With HISS, we obtain for the (10-11) Ti2Au2C surface (#166) (thickness t = 5.2 Å) (remark: doubtful: it includes the strain energy of another functional's geometry) a γ_surf of 1.7 J m-2.